SrCaHf2Sb4 [P2/m] | revTPSS (remark: doubtful: it includes the strain energy of another functional's geometry) | ΔE_mix vs. R-3m CaHfSb2 and R-3m SrHfSb2: 5.680 meV/atom